Computed values

compound & symmetry & functional & root mean square displacement (RMSD) of sulfur atoms along a single axis at 0 K [pm] & root mean square displacement (RMSD) of sulfur atoms along a single axis at 300 K [pm] & root mean square displacement (RMSD) of molybdenum atoms along a single axis at 0 K [pm] & root mean square displacement (RMSD) of molybdenum atoms along a single axis at 300 K [pm] \\
\hline
2H-MoS2 & P63/mmc & DFT (r2SCAN) & 4.5 & 7.6 & 3.2 & 6.6 \\